Computed values

Cr7Ni (Im-3m) by AM05+SOC -> calculated band gap 0.00 eV
RbCdBiBr6 (P312), same cell size and shape as CsCdBiBr6 by DFT-PBEsol -> calculated smallest direct gap 3.565 eV
Hf2V3N5 (P-6m2) by SevenNet-l3i5 (machine-learned potential) -> lowest optical phonon at the zone centre (negative if imaginary) 56.81 cm⁻¹
HfFe3PtNi (Pmm2), at 2.5 GPa by DFT (r2SCAN) -> magnetic moment 1.40 μB/atom
WCr2PtC (P4/mmm), biaxial ε∥ = -0.5%, (001) plane by DFT (LDA) -> density of states within about 0.4 eV of the Fermi level 0.984 states/eV per atom, largest spin moment on one atom 0.875 μB
ZrAgF6 (Fm-3m) by DFT (r2SCAN) -> density 3.488 g/cm³, mean distance to the nearest neighbour 2.035 Å, lattice constant a 8.417 Å, mean distance from the Ag site to its 6 nearest neighbours 2.197 Å
BaPd2Sb2 (I4/mmm), uniaxial [100] strain of +2.4% by DFT-PBEsol -> density of states within about 0.2 eV of the Fermi level 0.411 states/eV per atom, energy relative to the unstrained cell 4.253 meV/atom, uniaxial stress, positive in tension 2.361 GPa
Co4Au5 (I4/mmm), ISPIN = 1 by DFT (LDA) (remark: doubtful: it includes the strain energy of another functional's geometry) -> energy relative to the ferromagnetic start 322.2 meV per Co atom
IrCuN4 (Cmmm) by r2SCAN+rVV10 -> formation energy 1.36 eV/atom
SrBiO3 (P21/c), +3% biaxial strain in the (010) plane, other dimensions held by DFT (r2SCAN) (remark: doubtful) -> hole mass (harmonic mean over directions) 0.972 m_e
InCuGa2Te4 (I-42m) by PET-OMat-S (machine-learned potential) -> lowest optical phonon at the zone centre (negative if imaginary) -65.68 cm⁻¹
Ba2FePbS6 (P4/mmm) by DFT-PBEsol -> magnetic moment 0.37 μB/atom